Simulation summary

Within DFT (r2SCAN), LaScCu2As4 in P4mm is found to have an interband ε$_2$ at 0.5 eV of 40, an interband ε$_2$ at 0.75 eV of 19, an interband ε$_2$ at 1 eV of 14, an interband ε$_2$ at 1.25 eV of 14, an interband ε$_2$ at 1.5 eV of 15 and an interband ε$_2$ at 2 eV of 14.
Within DFT (r2SCAN), Nb2InC in R-3m is found to have an interband ε$_2$ at 0.5 eV of 48, an interband ε$_2$ at 0.75 eV of 38, an interband ε$_2$ at 1 eV of 35, an interband ε$_2$ at 1.25 eV of 23, an interband ε$_2$ at 1.5 eV of 20 and an interband ε$_2$ at 2 eV of 16.
monoclinic Ba$_2$Mg$_2$Pd in C2/c, monoclinic was studied in DFT (r2SCAN), where its interband ε$_2$ at 3 eV equals 7.4 and its interband ε$_2$ at 5 eV equals 2.8.
Within r2SCAN+rVV10, monoclinic Ta$_2$RhTe$_6$ in C2/m, monoclinic is found to have an interband ε$_2$ at 0.5 eV of 51, an interband ε$_2$ at 0.75 eV of 34, an interband ε$_2$ at 1 eV of 22, an interband ε$_2$ at 1.25 eV of 14, an interband ε$_2$ at 1.5 eV of 11 and an interband ε$_2$ at 2 eV of 11.